First-principles data

When tetragonal hafnium tantalum niobium nitride HfTaNb2N4 (space group P4mm, tetragonal) is calculated with PET-OMat-S (machine-learned potential), the isotropic shear modulus μ (Hill approximation) is 107.9 GPa, the E_VRH is 287.8 GPa, the elastic constant C11 is 471.7 GPa, the elastic constant C12 is 283.9 GPa, the elastic constant C13 is 160.0 GPa and the elastic constant C33 is 455.7 GPa.